Calculated properties

mBJ run on CoNiF₄ (space group Cmmm), (001) in-plane biaxial strain of +3.6%, no out-of-plane cell relaxation finished: magnetization M = 0.17 μ_B/atom
PW91 run on TiNbO₄ (space group P4̄m2) finished: magnetization M = 0.15 μ_B/atom